Calculated properties

When Na substituting for Hf (13-fold site) in Hf3Te2 (I4/mmm) (1 in 15) is calculated with HSE06+D3(BJ), the D(E) averaged from about 0.4 eV below to about 0.4 eV above EF is 0.357 states/eV per atom.

We ran r²SCAN+rVV10 on Al at the Ni position in hexagonal Ni₂Si₃ (P6₃/mmc, hexagonal) (site fraction 1/12) and found that its D(E) averaged from about 0.4 eV below to about 0.4 eV above EF is 0.258 states/eV per atom.

We ran r²SCAN+SOC on a neutral V vacancy (site 3 of 5) in V12AuGa3 (Pmmm) (32-atom cell) and found that its D(E) averaged from about 0.4 eV below to about 0.4 eV above EF is 1.216 states/eV per atom.

We ran HSE12 on trigonal Mg₃PdGa₂Al₃ (P31m, trigonal) and found that its D(E) averaged from about 0.4 eV below to about 0.4 eV above EF is 0.269 states/eV per atom.

When Lu at the Ti position (3-fold site) in ε-TiO (site fraction 1/18) is calculated with PBEsol, the D(E) averaged from about 0.4 eV below to about 0.4 eV above EF is 0.155 states/eV per atom.

We ran r2SCAN on Sb at the Sn position in tetragonal Rh₄Zn₂SnSi (P4/mmm, tetragonal) (site fraction 1/4) and found that its D(E) averaged from about 0.4 eV below to about 0.4 eV above EF is 0.306 states/eV per atom.

We ran r2SCAN on W at the Hf position in tetragonal HfTi₂V₂N₅ (I4/mmm, tetragonal) (site fraction 1/5) (remark: doubtful: the cells may differ in a second way, such as a distortion that only some of them made, so their differences needn't come from the stated change) and found that its D(E) averaged from about 0.4 eV below to about 0.4 eV above EF is 0.440 states/eV per atom.

We ran LDA on Mn5FeGe3 (P63/mcm) and found that its D(E) averaged from about 0.4 eV below to about 0.4 eV above EF is 0.827 states/eV per atom, its spin polarisation of the electronic states near the Fermi level is -26.97 % and its largest on-site spin moment is 3.024 μB.

When monoclinic Ba₄Se₂IBr (P2/m, monoclinic) is calculated with BEEF-vdW, the D(E) averaged from about 0.4 eV below to about 0.4 eV above EF is 0.480 states/eV per atom.

When In at the Pd position in tetragonal PdAl₅ (I4/mcm, tetragonal) (site fraction 1/8) is calculated with HSE06, the D(E) averaged from about 0.4 eV below to about 0.4 eV above EF is 0.215 states/eV per atom.

When Bi at the Ni position in L12 Ni₃Si (site fraction 1/24) is calculated with PBEsol, the D(E) averaged from about 0.4 eV below to about 0.4 eV above EF is 0.593 states/eV per atom.

We ran AM05 on monoclinic Y₅S₇ (C2/m, monoclinic) and found that its D(E) averaged from about 0.4 eV below to about 0.4 eV above EF is 0.174 states/eV per atom.